1. Rh(CO)₂ adsorbed on Rh(111) with an O precoverage of 9.9 nm⁻², 1.01 nm² cell: RPBE//rev-vdW-DF2 (remark: the same calculation in rev-vdW-DF2 missed its lab check on clean surfaces; the search may have missed a lower arrangement of the layer) formation energy referenced to solid Rh and gas-phase CH₄, H₂O and H₂ 4.06 eV, change in adsorption energy relative to the clean surface (positive = weaker binding) 0.68 eV
2. an interstitial O2 molecule in amorphous In-Ga-Zn oxide (In:Ga:Zn = 1:3:6), at a site beside a void where it rests at charge 0 as a triplet O2 molecule, with O bonded to Zn at 2.43 Å, and O bonded to no metal, Fermi level at the conduction band minimum, against O2 gas: HSE06 (relaxed in HSE06) (remark: a learned potential made the glass; not checked against measurements, and a related check on crystals missed; without dispersion; one site in one model) defect formation energy E^f[X^q] for q = 0 0.99 eV, defect formation energy E^f[X^q] for q = -1 0.02 eV, defect formation energy E^f[X^q] for q = -2 -0.31 eV
3. Ta(HF)(NH)F2 adsorbed on N-terminated ε-TaN(10-11): rev-vdW-DF2 (remark: this method missed its lab check; some starts fell apart, so it may be short-lived) formation energy referenced to solid Ta and gas-phase HF, NH₃ and H₂ -5.79 eV
4. O vacancy in the vicinity of the a-SiO₂/a-Al₂O₃ interface, 4.7 Å into the amorphous SiO2 from interface 1, at a site bonded to 2 Si, Fermi level at the VBM of amorphous Al2O3, against O2 molecules: DFT (r2SCAN) (remark: one site in one model; a lower state of another sort isn't counted; not checked against measurements) E^f (q = +1) 5.62 eV
5. F_O defect in a-Ga-Zn-O (Ga/Zn = 1/5), at an O site originally bonded to Zn at 1.90 Å, Zn at 1.95 Å, Zn at 1.99 Å, Zn at 2.06 Å, Fermi level at the conduction band minimum, against ½F2 and ½O2: HSE06 (relaxed in HSE06) (remark: a learned potential made the glass; not checked against measurements; one site in one model; includes a lasting rearrangement of the glass) defect formation energy E^f[X^q] for q = -1 0.35 eV
6. PH2 adsorbed on Si-terminated IrSi(011) (axes b < a < c): rev-vdW-DF2 (remark: this method missed its lab check) E_form using PH₃ gas and H₂ gas as references -1.48 eV
7. N on O's site in amorphous InGaZnO4 (cooled at 270 K/ps), at an O site originally bonded to Zn at 2.00 Å, Zn at 2.00 Å, In at 2.09 Å, Ga at 2.26 Å, Fermi level at the conduction band minimum, against ½N2 and ½O2: HISS (remark: a learned potential made the glass; not checked against measurements, and a related check on crystals missed; one site in one model; includes a lasting rearrangement of the glass) defect formation energy E^f[X^q] for q = +1 5.26 eV
8. atomic O on Pt(111): r2SCAN+rVV10//rev-vdW-DF2 (remark: the same calculation in rev-vdW-DF2 missed its lab check) E_form using H₂O gas and H₂ gas as references 0.97 eV
9. one added water molecule (whole or as two hydroxyls) in amorphous Ga-Zn oxide (Ga:Zn = 2:1), at a site beside a void where it rests at charge 0 as two hydroxyls, with O bonded to Zn at 2.03 Å, Zn at 2.10 Å, Zn at 2.11 Å, and O bonded to Ga at 1.88 Å, Zn at 2.09 Å, Fermi level at the conduction band minimum, against water vapour: HISS (remark: a learned potential made the glass; not checked against measurements, and a related check on crystals missed; without dispersion; one site in one model) defect formation energy E^f[X^q] for q = 0 -0.57 eV
10. CH₂ on the (111) surface of iridium precovered with 7.8 CH₃ species per nm², 1.03 nm² cell: rev-vdW-DF2 (remark: this method missed its lab check on clean surfaces; the layer rearranges into a higher form than its reference, and a lower one may exist; an adsorbed state may be short-lived) E_form using CH₄ gas and H₂ gas as references 1.57 eV, change in adsorption energy relative to the clean surface (positive = weaker binding) 0.91 eV
11. intact O₂ molecule in the interstitial space of amorphous In–Ga–Zn oxide (In/Ga/Zn = 10/1/1), at a site beside a void where it rests at charge 0 as a triplet O2 molecule, with O bonded to Zn at 2.32 Å, and O bonded to no metal, Fermi level at the conduction band minimum, against O2 gas: HSE06 (relaxed in HSE06) (remark: a learned potential made the glass; not checked against measurements, and a related check on crystals missed; without dispersion; one site in one model) defect formation energy E^f[X^q] for q = 0 0.59 eV, defect formation energy E^f[X^q] for q = -2 0.24 eV
12. BO on the Si-terminated PtSi(011) surface (axes b < a < c): RPBE//rev-vdW-DF2 (remark: the same calculation in rev-vdW-DF2 missed its lab check) E_f [BH₃(g)/H₂O(g)/H₂(g) reference] -1.24 eV
13. B2(ads) on IrAl(110) with Al/Ir termination: r2SCAN+rVV10//rev-vdW-DF2 (remark: the same calculation in rev-vdW-DF2 missed its lab check) E_form using BH₃ gas and H₂ gas as references -1.30 eV
14. N on O's site in amorphous In-Ga-Zn oxide (In:Ga:Zn = 3:2:1), at an O site originally bonded to Ga at 1.82 Å, Zn at 1.88 Å, In at 2.14 Å, Fermi level at the conduction band minimum, against ½N2 and ½O2: hybrid DFT (HSE06) (remark: a learned potential made the glass; not checked against measurements, and a related check on crystals missed; a single hole may be bound too weakly; one site in one model) defect formation energy E^f[X^q] for q = 0 4.48 eV
15. Al(acac)(CH3) adsorbed on Mo(111), acac: acetylacetonate: RPBE//rev-vdW-DF2 (remark: the same calculation in rev-vdW-DF2 missed its lab check) formation energy referenced to solid Al and gas-phase CH₄, H₂O and H₂ 3.86 eV
16. O vacancy in the vicinity of the a-InGaZn₄O₇/a-Al₂O₃ interface, 0.2 Å into the amorphous Al2O3 from interface 1, at a site bonded to 1 Al + 1 Ga + 2 Zn, Fermi level at the VBM of amorphous InGaZn4O7, against O2 molecules: hybrid DFT (HSE06) (remark: one site in one model; a nearby site is lower; a lower state of another sort isn't counted; not checked against measurements) E^f (q = +1) 2.48 eV
17. O vacancy in the vicinity of the a-InGaZnO₄/a-Al₂O₃ interface, 5.1 Å into the amorphous Al2O3 from interface 2, at a site bonded to 3 Al, Fermi level at the VBM of amorphous InGaZnO4, against O2 molecules: DFT (r2SCAN) (remark: one site in one model; not checked against measurements) E^f (q = +1) 3.99 eV, E^f (q = 0) 6.28 eV
18. oxygen vacancy in amorphous In–Zn–O (In:Zn = 1:2), mean over sites, Fermi level at the conduction band minimum, against ½O2: DD-PBE0 (remark: a learned potential made the glass; not checked against measurements; some of its traps are shallow in r2SCAN, and may ionise in a larger cell) defect formation energy E^f[X^q] for q = 0 3.17 eV
19. amorphous indium gallium oxide (In:Ga = 3:1) with self-trapped holes forming a peroxide defect of charge +2, on atoms within a few Å of an O site at the top of the valence band, originally bonded to In at 2.05 Å, In at 2.14 Å, In at 2.19 Å, Fermi level at the conduction band minimum, against the perfect film: HSE06 (relaxed in HSE06) (remark: a learned potential made the glass; not checked against measurements, and a related check on crystals missed; one site in one model) defect formation energy E^f[X^q] for q = +2 2.12 eV
20. oxygen vacancy near the interface between Al₂O₃ and As-terminated In₀.₅Ga₀.₅As(001), 5.2 Å into the amorphous Al2O3 from interface 1, the upper As-terminated (001) face of In0.5Ga0.5As against Al2O3, at a site bonded to 3 Al, Fermi level at the VBM of In0.5Ga0.5As, against O2 molecules: HISS (remark: one site in one model; not checked against measurements) E^f (q = +1) 6.28 eV, E^f (q = 0) 6.91 eV
21. CH3CCHCCH adsorbed on Ni/Si-terminated NiSi(111): r2SCAN+rVV10//rev-vdW-DF2 (remark: the same calculation in rev-vdW-DF2 missed its lab check) E_form using CH₄ gas and H₂ gas as references 4.77 eV
22. CH₃CH adsorbed on Al-terminated theta-CuAl₂(001): rev-vdW-DF2 (remark: this method missed its lab check) E_form using CH₄ gas and H₂ gas as references 1.03 eV
23. CCHCCHC adsorbed on Ru(10-11): RPBE//rev-vdW-DF2 (remark: the same calculation in rev-vdW-DF2 missed its lab check) E_form using CH₄ gas and H₂ gas as references 6.34 eV
24. SiI adspecies on the Si termination of NbSi₂(10-12): optB88-vdW//rev-vdW-DF2 (remark: the same calculation in rev-vdW-DF2 missed its lab check; a pose with a barely broken bond is lower; some starts fell apart, so it may be short-lived) E_f [SiH₄(g)/HI(g)/H₂(g) reference] -1.65 eV